Simulation summary

Be at the Σ9 (114)[1-10] symmetric tilt grain boundary in bcc Mo (one solute atom per 0.84 nm²) was studied in r2SCAN (remark: not checked against measurements), where its free-surface segregation energy from a substitutional site in bulk Mo (negative if bound) (solute left where the cleavage finds it) equals -1.47 eV.